Compound, Symmetry, Method, Remark, Formation energy [eV per atom], measured
AgInSe2, "P1, #1", OFR2, doubtful: it includes the strain energy of another functional's geometry, -0.41, AgInSe2 (I-42d): formation enthalpy = -241.8 kJ/mol
VWIn, "P3m1, #156", HSE06, doubtful: it includes the strain energy of another functional's geometry, 0.19, -